formula & space group & theory & result \\
\hline
Cu6GeMoS8 & F-43m & DFT (r2SCAN) & electron occupation of the 3d subshell per copper atom 9.7; normalized first moment of the occupied Cu 3d projected density of states about the VBM -2.23 eV; electron occupation of the 4s subshell per germanium atom 1.2; normalized first moment of the occupied Ge 4s projected density of states about the VBM -10.63 eV; electron occupation of the 4p subshell per germanium atom 2.2; electron occupation of the 4d subshell per molybdenum atom 4.9 \\
manganese(III) arsenate (MnAsO₄) & #14 & r2SCAN+U & electron occupation of the 2p subshell per oxygen atom 5.0; normalized first moment of the occupied O 2p projected density of states about the VBM -3.27 eV \\
Bi4O7 & P-1 & DFT (r2SCAN) & electron occupation of the 6s subshell per bismuth atom 1.6; normalized first moment of the occupied Bi 6s projected density of states about the VBM -8.42 eV; electron occupation of the 6p subshell per bismuth atom 1.3; normalized first moment of the occupied Bi 6p projected density of states about the VBM -3.80 eV; electron occupation of the 2p subshell per oxygen atom 5.0; normalized first moment of the occupied O 2p projected density of states about the VBM -2.54 eV \\
Ce1 Na4 Sc3 Se8 & #166 & DFT (r2SCAN) & electron occupation of the 5d subshell per cerium atom 1.9; electron occupation of the 4f subshell per cerium atom 1.2; normalized first moment of the occupied Ce 4f projected density of states about the VBM -0.30 eV; electron occupation of the 3d subshell per scandium atom 1.6; electron occupation of the 4p subshell per selenium atom 4.9; normalized first moment of the occupied Se 4p projected density of states about the VBM -3.29 eV \\
F6 Mg1 Sr1 Tl2 & #12 & DFT (r2SCAN) & electron occupation of the 6s subshell per thallium atom 1.9; normalized first moment of the occupied Tl 6s projected density of states about the VBM -2.01 eV; electron occupation of the 6p subshell per thallium atom 0.4; normalized first moment of the occupied Tl 6p projected density of states about the VBM -2.44 eV; electron occupation of the 2p subshell per fluorine atom 5.7; normalized first moment of the occupied F 2p projected density of states about the VBM -2.10 eV \\
Ag2 Ge1 Te3 & #9 & r2SCAN+rVV10 & electron occupation of the 4d subshell per silver atom 9.9; normalized first moment of the occupied Ag 4d projected density of states about the VBM -4.13 eV; electron occupation of the 4s subshell per germanium atom 1.5; normalized first moment of the occupied Ge 4s projected density of states about the VBM -9.61 eV; electron occupation of the 4p subshell per germanium atom 2.4; electron occupation of the 5s subshell per tellurium atom 1.8 \\
In4 Ir1 La2 Rh1 & #38 & DFT (r2SCAN) & electron occupation of the 5d subshell per lanthanum atom 2.1; DOS-weighted average of E − E_F over occupied La 5d states -2.81 eV; electron occupation of the 4f subshell per lanthanum atom 0.2; DOS-weighted average of E − E_F over occupied La 4f states -1.84 eV; electron occupation of the 4d subshell per rhodium atom 8.4; DOS-weighted average of E − E_F over occupied Rh 4d states -2.48 eV \\
CaCu6Al5 & Fddd & DFT (r2SCAN) & electron occupation of the 3d subshell per copper atom 9.7; DOS-weighted average of E − E_F over occupied Cu 3d states -3.62 eV; electron occupation of the 3p subshell per aluminum atom 2.7; DOS-weighted average of E − E_F over occupied Al 3p states -3.52 eV \\
La1 Pd2 Sr1 & #38 & DFT (r2SCAN) & electron occupation of the 5d subshell per lanthanum atom 2.1; DOS-weighted average of E − E_F over occupied La 5d states -2.25 eV; electron occupation of the 4f subshell per lanthanum atom 0.2; DOS-weighted average of E − E_F over occupied La 4f states -2.36 eV; electron occupation of the 4d subshell per palladium atom 9.4; DOS-weighted average of E − E_F over occupied Pd 4d states -3.09 eV \\
In1 Tl4 Y5 & #123 & DFT (r2SCAN) & electron occupation of the 4d subshell per yttrium atom 2.0; DOS-weighted average of E − E_F over occupied Y 4d states -2.06 eV; electron occupation of the 6s subshell per thallium atom 1.3; DOS-weighted average of E − E_F over occupied Tl 6s states -7.10 eV; electron occupation of the 6p subshell per thallium atom 2.2; DOS-weighted average of E − E_F over occupied Tl 6p states -2.11 eV \\
K2InVI6 & R3 & r2SCAN+U+rVV10 & electron occupation of the 3p subshell per potassium atom 6.0; normalized first moment of the occupied K 3p projected density of states about the VBM -14.00 eV; electron occupation of the 5s subshell per indium atom 1.5; normalized first moment of the occupied In 5s projected density of states about the VBM -4.25 eV; electron occupation of the 5p subshell per indium atom 1.4; electron occupation of the 3d subshell per vanadium atom 3.7 \\
Na1 O6 U1 V1 & #14 & DFT (r2SCAN) & electron occupation of the 2p subshell per oxygen atom 4.6; normalized first moment of the occupied O 2p projected density of states about the VBM -2.35 eV \\